DFT results

* orthorhombic UPt in Cmcm, +3.6% (001) biaxial strain, out-of-plane dimension fixed: WC (remark: doubtful: a label or description may not fit the structure that was computed) largest spin moment on one atom 1.091 μB
* Ta7VAu4 in I4mm: DFT-HSE06 density of states within about 0.4 eV of the Fermi level 0.511 states/eV per atom
* 1T-HfS2, -2% strain applied along the [0001] axis: r2SCAN+D3(BJ) mean electron effective mass 0.63 electron masses
* Y2FeMoCSi2 in Cm: r2SCAN+rVV10 density of states within about 0.2 eV of the Fermi level 0.603 states/eV per atom